DFT results

Sc6SnGeS4 (space group C2/m) / HSE12s (remark: doubtful: it includes the strain energy of another functional's geometry) / energy of mixing from Sc3GeS2 and Sc3SnS2 in the P-3m1 structure: 33.12 meV/atom